formula & space group & case & method & remark & result \\
\hline
TaCo$_2$ & Fd-3m & point defect Re$_\text{Co}$, substitution level 1/16 & DFT-PBEsol & doubtful & net spin magnetisation per cell 3.869 μB \\
SiCl2 & Pnma & P substituting for Si, 1 in 8 & r²SCAN+rVV10 & doubtful & net spin magnetisation per cell 0.082 μB; largest atomic spin magnetic moment 0.021 μB \\
Bi4Ta2O11 & P-1 & Hf substituting for Ta (site 1 of 2), 1 in 4 & SCAN & - & net spin magnetisation per cell 1 μB; largest atomic spin magnetic moment 0.164 μB \\
MnGa & R-3m & point defect Si$_\text{Ga}$ (site 1 of 3), substitution level 1/13 & HISS & doubtful & net spin magnetisation per cell 45.49 μB \\
magnesium metasilicate post-perovskite & - & point defect Sb$_\text{Mg}$, substitution level 1/12 & DFT (LDA) & - & net spin magnetisation per cell 1 μB; largest atomic spin magnetic moment 0.272 μB \\
fergusonite YNbO4 & C2/c & Lu substituting for Nb, 1 in 4 & BLYP & - & net spin magnetisation per cell 2 μB; largest atomic spin magnetic moment 0.491 μB \\
CuAlTe2 & I-42d & Cr substituting for Cu, 1 in 8 & DFT (r2SCAN) & - & net spin magnetisation per cell 4.999 μB; largest atomic spin magnetic moment 4.186 μB \\
In$_3$GaTe$_2$Se$_2$ & P3m1 & point defect V$_\text{Ga}$ (q = 0) (site 1 of 2), 48-site supercell & DFT (LDA) & doubtful & net spin magnetisation per cell 0.470 μB; largest atomic spin magnetic moment 0.063 μB \\